{"compound": "C12H36Br2P4Tc", "space_group": "I-42m", "system": "at 1 GPa", "method": "PBEsol", "computed energy gap [eV]": 0.00}